Calculated properties

formula & symmetry & case & experimental value & theory & remark & result \\
\hline
YGeNO₂ & #24 & with the lattice vectors of YTiNO₂ & - & r2SCAN & - & hole mass (harmonic mean over directions) 1.521 m_e \\
CrCo₄Ga₃ & #47 & - & CoCr0.25Ga0.75 (alloy): saturation moment per atom = 0.35 μB (0 K, quenched, bulk magnetic measurements) & r2SCAN & doubtful & magnetic moment 0.5 μB per atom \\
Re3Si & Fm-3m & on the lattice of Ti3Si & - & LDA (VWN) & doubtful & mean Fermi velocity 3.348 10⁵ m/s \\
K₂ZrTaC₆ & #225 & - & - & HSE06 & doubtful & density of states within about 0.2 eV of the Fermi level 0.479 states/eV per atom \\